crystal  space group  case  method  remark  result
Fe5CoAl6  Cmmm  -  MS-PBEl  -  net moment 0.25 μB/atom
Ni2PtPdGe2  P4mm  Cu at the Pd position (Cu_Pd), 1 in every 4 substituted  TM  -  density of states within about 0.4 eV of the Fermi level 0.298 states/eV per atom
WRuO5  Pmma  neutral Ru antisite on the W site (Ru_W), 28-atom simulation cell  r2SCAN meta-GGA  -  density of states within about 0.4 eV of the Fermi level 0.365 states/eV per atom
Pd2Au8Al  C2/m  -  GGA-PBEsol  -  lowest optical phonon at the zone centre (negative if imaginary) 51.68 cm⁻¹
Cu2IrMg4  -  (0001) surface slab, thickness: approx. 14 Å, indexing: ordered cell, substitution: Cd for outermost Mg  HSE06 hybrid DFT  -  work function 3.91 eV
CoNiAs  F-43m  Pd substituting for Co, 1 in 8  r2SCAN+rVV10  -  density of states within about 0.4 eV of the Fermi level 0.720 states/eV per atom
CoMn2Ba3O9  R3m  neutral Ba monovacancy (V_Ba) (site 1 of 3), 30-atom simulation cell  r2SCAN meta-GGA  doubtful: the average over energy may be far from the value at the Fermi level itself, and can even change the other way  density of states within about 0.4 eV of the Fermi level 0.300 states/eV per atom; spin polarisation near the Fermi level -66.16 %
Rb2NaNbOF5  I4mm  neutral Rb vacancy, 30-atom cell  HSEsol  doubtful: the average over energy may be far from the value at the Fermi level itself, and can even change the other way  density of states within about 0.4 eV of the Fermi level 0.285 states/eV per atom
VCa5O6  C2/m  neutral O monovacancy (v_O) (site 2 of 2), 36-atom simulation cell  HSE06 hybrid DFT  not the ground state  theoretical widest gap near the Fermi level 1.673 eV; theoretical gap between filled and empty levels 1.673 eV; net spin moment of the cell 9 μB; largest spin moment on one atom 2.514 μB
Y8MgS4  I4/m  (101) surface plane, 3.7 Å thick film  GGA-PBEsol  -  surface energy 1.25 J/m2
Y2NBi  P4/nmm  (100) surface, 4.5 Å film  GGA-PBEsol  -  electron affinity 2.82 eV
Ti4HfN  P-1  neutral Hf antisite on the Ti site (Hf_Ti) (14-fold site), 36-atom simulation cell  r2SCAN meta-GGA  -  mean outward shift of the defect site's first shell of neighbours 0.055 Å; largest shift of a host atom 0.056 Å
Ir2MoTi3  Cmmm  (100) surface plane, 6.5 Å thick film  SG4  -  work function 4.55 eV
MnV2O4  I41/amd  Co substituting for V, 1 in 8  r2SCAN meta-GGA  not the ground state; doubtful: the cells may differ in a second way, such as a distortion that only some of them made, so their differences needn't come from the stated change  density of states within about 0.4 eV of the Fermi level 0.365 states/eV per atom
Fe4Al3B2  P4/mmm  Co substituting for Fe (14-fold site), 1 in 16  GGA-PBEsol  -  substitution energy -0.30 eV
CaIr2Sn2  P4/nmm  -  PET-MAD-S 1.6 (machine-learned potential)  -  shear modulus (Hill average) 25.72 GPa; Young's modulus (Hill average) 71.92 GPa; elastic constant C11 143.7 GPa; elastic constant C12 96.77 GPa; elastic constant C13 104.2 GPa; elastic constant C33 168.4 GPa